Computed values

Compound  Space group  Case  Method  Remark  Result  measured
InSb (indium monoantimonide)  P4/mmm, #123  -  r²SCAN  doubtful  average Fermi velocity 9.295 10⁵ m/s  -
Al1 Cu1  R3̄m, #166  -  GGA-PBE  doubtful  average Fermi velocity 8.970 10⁵ m/s  -
GeSb (germanium antimonide)  Fm3̄m, #225  +2% isotropic strain within the (001) plane  GGA-PBE  -  average Fermi velocity 13.65 10⁵ m/s; energy relative to the unstrained structure 8.934 meV/atom; average in-plane normal stress (+ tensile, − compressive) 2.821 GPa  -
Ag1 In1 Sn1  Amm2, #38  -  GGA-PBEsol  -  average Fermi velocity 11.09 10⁵ m/s  -
3C-metallic silver  -  -  r²SCAN  -  average Fermi velocity 14.66 10⁵ m/s; Hill-averaged shear modulus GH 30.50 GPa; Young's modulus E in the Hill approximation 83.42 GPa; elastic constant C11 126.6 GPa; elastic constant C12 94.13 GPa; elastic constant C44 46.44 GPa  shear modulus = 30.3 GPa (fcc), Young's modulus = 75.8 GPa (fcc), C11 = 122 GPa (fcc), C12 = 92 GPa (cubic, 298 K), C44 = 46.1 GPa (fcc, 298 K)
moncheite (platinum ditelluride)  -  at a pressure of 3 GPa  r2SCAN+rVV10  doubtful  average Fermi velocity 5.889 10⁵ m/s  -
Ag3 Sn1  Pm3̄m, #221  -  GGA-PBEsol  doubtful  average Fermi velocity 11.31 10⁵ m/s  -
TiSe2  P-3m1  on the lattice of HfSe2  rev-vdW-DF2  -  average Fermi velocity 2.474 10⁵ m/s  -
Pt3Au  Pm-3m  on the lattice of Fe3Au  GGA-PBEsol  -  average Fermi velocity 4.805 10⁵ m/s; Hill-averaged shear modulus GH 149.0 GPa; Young's modulus E in the Hill approximation 415.8 GPa; elastic constant C11 771.1 GPa; elastic constant C12 609.3 GPa; elastic constant C44 224.0 GPa  -
Al3 Co1  Pm3̄m, #221  +3% [111] uniaxial strain  GGA-PBE  doubtful  average Fermi velocity 5.406 10⁵ m/s  -
C2 Mo1 Si1  P3m1, #156  +3% isotropic strain within the (101̄0) plane  r²SCAN  -  average Fermi velocity 3.563 10⁵ m/s; energy relative to the unstrained structure 28.55 meV/atom; average in-plane normal stress (+ tensile, − compressive) 12.59 GPa  -
BaSi₂ (barium silicide)  P3̄m1, #164  lattice parameters set to CaSi₂ values  GGA-PBE  doubtful  average Fermi velocity 5.911 10⁵ m/s  -